Calculated properties

Crystal  System  Method  Remark  Harmonic frequency ω [cm^-1]
hydroxylated α-cristobalite SiO<sub>2</sub>(101) (single silanols, 4.9 OH/nm²)  gain peak (mostly the C-H stretch of CH2 bonded to C and N) in the infrared difference spectrum (after less before, reacting groups only, field normal to the surface, 20 cm-1 line width) of the step O-H* + Hf(NEt2)4 → O-Hf(NEt2)3* + HNEt2, 1.6 nm² surface cell  r²SCAN+rVV10  such values missed their lab check in r2SCAN+rVV10; the product may have lower forms  2923